We ran r²SCAN+rVV10 on the reaction P=O + H2 → P(H)-OH of one molecule with one P=O bond in Si₂₈B₆P₄O₇₅ glass (a borophosphosilicate with Si, B and P in the atomic proportions 14:3:2) (at one 1.46 Å bond picked for a low transition state, with the attacked P bonded to O at 1.46, O at 1.56, O at 1.57 and O at 1.58 Å, and the double bond's O to 1 P, before the molecule comes) (remark: the glass is a bond-switching model) and found that its net Bader charge of the phosphorus atom under attack is 3.74 e and its net charge of the double-bond O atom (Bader partitioning) is -1.46 e.